Simulation summary

compound  symmetry  case  functional  result
Ca2GaSi  Amm2, No. 38  -  MS-B86bl  calculated band gap E_g 0.0 eV
Hf4IrAs(101) slab  P4/mcc, No. 124  slab thickness = 4.2 Å  r2SCAN+rVV10  density of states N(E) averaged over approximately E_F ± 0.2 eV 0.867 states/eV per atom